DFT results

1. HfZrPd2Cu2Al2 [No. 115], Si incorporated on the Al sublattice (site 1 of 2), 1/8 substitution: GGA-PBEsol density of states within about 0.4 eV of the Fermi level 0.362 states/eV per atom
2. Sr2Ag4BiSb3 [No. 115]: HSE density of states within about 0.4 eV of the Fermi level 0.215 states/eV per atom
3. Ti2Mo3Si4 [No. 14]: GGA-PBEsol density of states within about 0.4 eV of the Fermi level 0.703 states/eV per atom
4. WTiSi3C5 [P3m1], neutral C vacancy (next to 3 Si and 1 W), 40-atom cell: GGA-PBEsol density of states within about 0.4 eV of the Fermi level 0.276 states/eV per atom
5. ScZr4Zn5 [No. 123], neutral antisite Zn on the Zr sublattice (site 2 of 2), 40 atoms/cell: v2-sregTM density of states within about 0.4 eV of the Fermi level 0.703 states/eV per atom
6. HfMoO4 [Cmmm], neutral Hf vacancy, 24-atom cell: DFT-LDA density of states within about 0.4 eV of the Fermi level 0.450 states/eV per atom, spin polarisation near the Fermi level 17.31 %, net spin moment of the cell 1.603 μB, largest spin moment on one atom 0.698 μB
7. YPdGe2 [No. 12], Pt incorporated on the Pd sublattice, 1/8 substitution: HSE (remark: doubtful: the cells may differ in a second way, such as a distortion that only some of them made, so their differences needn't come from the stated change) density of states within about 0.4 eV of the Fermi level 0.255 states/eV per atom
8. GeSe [No. 38]: OFR2 density of states within about 0.4 eV of the Fermi level 0.099 states/eV per atom
9. La2Pt4CuSi3 [No. 21]: rev-vdW-DF2 density of states within about 0.4 eV of the Fermi level 0.522 states/eV per atom
10. BaPdP [No. 198], neutral P interstitial, 24 atoms/cell: HISS density of states within about 0.4 eV of the Fermi level 0.314 states/eV per atom
11. Mn8Si [No. 139]: r²SCAN (remark: doubtful: the cells may be in different spin or electronic states, so their differences needn't come from the stated change) density of states within about 0.4 eV of the Fermi level 1.137 states/eV per atom
12. PtSe2, Cl incorporated on the Se sublattice in a sheet, x_Cl = 7.14%: GGA-PBEsol density of states within about 0.4 eV of the Fermi level 0.381 states/eV per atom
13. TaPt2S2Se4 [No. 8], neutral vacant Pt site (next to 1 S and 5 Se), 27 atoms/cell: r²SCAN density of states within about 0.4 eV of the Fermi level 0.288 states/eV per atom
14. ScPt9Sn2 [No. 123]: mBEEF density of states within about 0.4 eV of the Fermi level 0.448 states/eV per atom
15. Ge15C [No. 1], neutral vacant Ge site (site 3 of 15), 32 atoms/cell: SCAN density of states within about 0.4 eV of the Fermi level 0.176 states/eV per atom
16. Zr5N2 [No. 2], neutral vacant N site, 28 atoms/cell: HSE density of states within about 0.4 eV of the Fermi level 0.508 states/eV per atom
17. CoPt3Ni4 [No. 5]: GGA-PBEsol (remark: doubtful: it relaxed to a cell whose proportions differ from the given one's by over 8%) density of states within about 0.4 eV of the Fermi level 1.357 states/eV per atom, spin polarisation near the Fermi level -47.65 %, largest spin moment on one atom 1.888 μB
18. Sr5Ag2In [No. 69], La incorporated on the Sr sublattice (9-fold site), 1/20 substitution: r2SCAN+SOC density of states within about 0.4 eV of the Fermi level 0.786 states/eV per atom
19. BaHg2 [No. 74]: OFR2 density of states within about 0.4 eV of the Fermi level 0.735 states/eV per atom
20. ZnGa8Al2 [No. 65], Hg incorporated on the Al sublattice, 1/6 substitution: BEEF-vdW density of states within about 0.4 eV of the Fermi level 0.373 states/eV per atom
21. Pt3Al [Pm-3m], Mo substituting for Al, 1 in 8: OFR2 density of states within about 0.4 eV of the Fermi level 0.551 states/eV per atom
22. Heusler HfNi2Al [Fm-3m], neutral Al-on-Ni antisite, 32-atom cell: rMS-RPBEl density of states within about 0.4 eV of the Fermi level 0.621 states/eV per atom
23. Hf3Ta3ZrV2 [R3]: DFT-LDA density of states within about 0.4 eV of the Fermi level 1.309 states/eV per atom
24. HfTiInAl [No. 139]: r²SCAN density of states within about 0.4 eV of the Fermi level 0.669 states/eV per atom, shear modulus (Hill average) 63.19 GPa, Young's modulus (Hill average) 159.4 GPa, energy of mixing from Ti2InAl and Hf2InAl in the P4/mmm structure 2.996 meV/atom, Poisson's ratio (Hill average) 0.262, longitudinal speed of sound in a polycrystal 4.898 km/s
25. Ta4Nb5 [No. 164], Mn incorporated on the Ta sublattice (next to 8 Nb), 1/16 substitution: HSE density of states within about 0.4 eV of the Fermi level 1.071 states/eV per atom
26. Ru5Pt [No. 189]: r²SCAN density of states within about 0.4 eV of the Fermi level 0.906 states/eV per atom
27. ZrTa3C4 [No. 139]: rVV10 density of states within about 0.4 eV of the Fermi level 0.300 states/eV per atom
28. NbMnRuIr [No. 216], neutral antisite Nb on the Ru sublattice, 32 atoms/cell: GGA-PBEsol density of states within about 0.4 eV of the Fermi level 0.564 states/eV per atom, spin polarisation near the Fermi level 25.41 %, net spin moment of the cell 35.18 μB, largest spin moment on one atom 3.637 μB
29. WMn4Al [No. 216], Re incorporated on the Mn sublattice, 1/16 substitution: MS-PBEl density of states within about 0.4 eV of the Fermi level 0.849 states/eV per atom, spin polarisation near the Fermi level 29.69 %, largest spin moment on one atom 1.372 μB
30. Pt2Al3 [No. 164], Zr incorporated on the Al sublattice (6-fold site), 1/18 substitution: optB88-vdW density of states within about 0.4 eV of the Fermi level 0.230 states/eV per atom
31. IrPt5Pd4Si5 [No. 5], intermediate pair: GGA-PBEsol density of states within about 0.4 eV of the Fermi level 0.331 states/eV per atom
32. Hf4ZrSe6Te4 [No. 156]: r2SCAN+D3(BJ) density of states within about 0.4 eV of the Fermi level 0.171 states/eV per atom